Calculated properties

| Formula | Case | Theory | Remark | Result |
|---|---|---|---|---|
| gaseous Mo(NMe2) | name: (dimethylamido)molybdenum | G0W0@ωB97X-D3(BJ)//ωB97X-D3(BJ) | not checked against measurements | E_B of occupied level 13 (numbered from the HOMO, degenerate levels grouped) 19.6 eV; E_B of occupied level 14 (numbered from the HOMO, degenerate levels grouped) 22.6 eV; E_B of occupied level 15 (numbered from the HOMO, degenerate levels grouped) 26.8 eV |
| the aqueous cleavage of the Ge-O bond of Ge(OH)3-OSiH3 (a cluster model of SiGe's oxide) by acid hydrolysis with H3O⁺ | 1 further explicit water, etchant at 1 mol/L, associative path | r2SCAN-D4/SMD//B3LYP-D4 | this method missed its lab check; the change with temperature is unreliable; with so few waters the barrier may be far off | log10 of the reaction rate per bond in 1/s from the Eyring equation at 80 °C with 1 M etchant 2.9; log10 of the reaction rate per bond in 1/s from the Eyring equation at 160 °C with 1 M etchant 3.2 |